First-principles data

- amorphous InGaZnO4 quenched at 270 K/ps, In atom (bonded to 6 O; to 5 O without the defect; 2.68 Å from the defect) at an O vacancy holding two H (charge +2; as one H on metal and a hydroxyl; the missing O was bonded to 3 Zn; nearest metals Zn at 1.8 Å, Zn at 2.2 Å, Zn at 2.5 Å, Zn at 3.2 Å and In at 3.7 Å): HSE06 on r2SCAN geometries (remark: such values missed their lab check, which had only other elements; a learned potential made the glass) indium-115 quadrupolar coupling C_Q 222 MHz